Q: What does r2SCAN+rVV10 give for MnNiSeS (P-4m2) (4/4 superlattice) (remark: doubtful: differences from other cells or methods may come from unequal k-meshes, smearings or other settings)?
A: The electronic density of states near the Fermi level (within about 0.4 eV) is 0.640 states/eV per atom.

Q: What does mBEEF give for Ta4VWMn2 (P4/mmm) (2/2 superlattice)?
A: The electronic density of states near the Fermi level (within about 0.4 eV) is 0.733 states/eV per atom.